DFT results

A Ge_Si center in α-Si₃N₄ (Wyckoff position 6c, coordinated by 4 N at an average distance of 1.74 Å) was studied in hybrid DFT (HSE06), where its nearest-neighbor Ge-N distance (charge state -4) equals 1.94 Å and its Δr(Ge) from the lattice site, q = -4 equals 0.51 Å.